Simulation summary

Within PBEsol, a supported cluster of 6 zinc atoms on bare β-Mo₂N(001) (lowest flat-lying form) is found to have a d_min(Zn-Zn) in the cluster of 2.85 Å, a distance to the nearest surface N atom of 2.09 Å, a Bader net charge on the supported cluster (positive = electron-deficient) of -0.26 e, a sum of the Hirshfeld spin moments of the cluster atoms of 0.0 μ_B and a cluster adhesion energy referenced to the unrelaxed gas-phase cluster in its supported shape (positive means bound) of 10.07 eV.

Within r2SCAN+rVV10, a 2-atom Zn cluster on bare GaAs(110) (lowest flat-lying form) is found to have a d_min(Zn-Zn) in the cluster of 2.90 Å, a distance to the nearest surface Ga atom of 2.48 Å, a Bader net charge on the supported cluster (positive = electron-deficient) of 0.41 e, a sum of the Hirshfeld spin moments of the cluster atoms of 0.0 μ_B and a cluster adhesion energy referenced to the unrelaxed gas-phase cluster in its supported shape (positive means bound) of 1.85 eV.